First-principles data

Pt3Pd5Si4 (P3m1) / PBEsol / density of states within about 0.4 eV of the Fermi level 0.270 states/eV per atom
rhombohedral ordered Hf0.5Ti0.5 (R-3m) / PET-OMAD-S (machine-learned potential) / volume 19.2 Å³ per atom
orthorhombic Mn3AgZn4 (Cmmm) / WC / density of states within about 0.2 eV of the Fermi level 0.641 states/eV per atom / spin polarisation near the Fermi level -52.35 % / largest spin moment on one atom 3.162 μB
cubic cadmium(II) selenide (F-43m), (111)-plane biaxial strain: -0.75% / PET-OMat-S (machine-learned potential) / energy relative to the unstrained cell 0.803 meV/atom / mean in-plane stress, positive in tension -0.590 GPa
zincblende Si0.5Ge0.5 (F-43m) / r2SCAN / volume 21.4 Å³ per atom
ZnSiN2 (P-6m2), at 2 GPa / rev-vdW-DF2 / change in volume -2.808 %
Cu2InGaO4 (P-3m1) / AM05+U (remark: doubtful) / hole mass (harmonic mean over directions) 2.250 m_e
tetragonal NiAg3 (P4/mmm) / EAM (force field) / volume 15.9 Å³ per atom
TiW2 (Cmmm), -0.75% biaxial strain in the (001) plane / PBE / lattice constant a 3.149 Å / lattice constant b 13.37 Å / lattice constant c 4.559 Å / density 14.38 g/cm³ / mean distance to the nearest neighbour 2.692 Å / shortest distance from Ti to its first shell of neighbours 2.681 Å
trigonal HfSn3Te8 (P-3m1) / PBE+D3(BJ) / volume 30.1 Å³ per atom
YGaAl2N4 (Pm) / LDA / electron effective mass 0.27 electron masses
tetragonal MnCo6Pt (P4/mmm), ε_[110] = -2%, uniaxial / PBEsol (remark: doubtful) / lattice constant a 3.493 Å / lattice constant c 7.127 Å / density 11.53 g/cm³ / mean distance to the nearest neighbour 2.443 Å / shortest distance from Mn to its first shell of neighbours 2.442 Å / longest distance from Mn to its first shell of neighbours 2.494 Å
trigonal ordered Ge0.5Si0.5C (P3m1) / r2SCAN / formation energy 0.00 eV per atom
orthorhombic ordered Mg0.5Zn0.5Ge2O5 (Amm2) / SevenNet-0 (machine-learned potential) / volume 11.1 Å³ per atom
SnGeO4 (P2/c) / WC (remark: doubtful) / hole mass (harmonic mean over directions) 0.840 m_e
MgBeO2 (P3m1), +1.5% uniaxial strain along [1-100] / SevenNet-0 (machine-learned potential) / volume 9.6 Å³ per atom